Computed values

[r²SCAN+rVV10] isolated W atom on a WSe2 monolayer under 1.5% in-plane biaxial tensile strain (remark: the adatom is metastable, as it's lower once it enters or rearranges the surface): shortest distance to an Se atom at the most stable adsorption site = 2.56 angstrom, adsorption height at the most stable site, measured from the clean surface's topmost atom = 1.62 angstrom, atoms-in-molecules (AIM) charge at the lowest-energy site = 0.43 e, unsigned Hirshfeld spin moment of the adatom in its ground-state adsorption site = 4.25 μ_B